Calculated properties

Crystal & Method & Remark & ε(0) \\
\hline
glassy Si15Ge12Te38Se35 & r2SCAN & a learned potential made the glass & 12.1 \\
glassy 48.5ZnO-24.7GeO2-23.7SnO2-3.1In2O3 (mol%) & r2SCAN & a learned potential made the glass & 12.8 \\
glassy 66.7HfO2-33.3La2O3 (mol%) & r2SCAN & a learned potential made the glass & 21.7 \\
amorphous Si25Te75 & r2SCAN & a learned potential made the glass & 14.7 \\
glassy Ge19Ag15S66 & r2SCAN & a learned potential made the glass & 9.05 \\
glassy Ge33As26Te41 & r2SCAN & a learned potential made the glass & 24.7 \\
amorphous Zr70La30 oxynitride with 20% N & r2SCAN & a learned potential made the glass & 26.4 \\
amorphous B45C35H20 at 2.203 g/cm³ & r2SCAN & a learned potential made the glass & 11.9 \\